Simulation summary

- Zr7NbN8 [C2/m]: SevenNet-l3i5 (machine-learned potential) enthalpy of formation -1.62 eV/atom
- SnGeO4 [Cmmm]: HSE03 calculated band gap 2.09 eV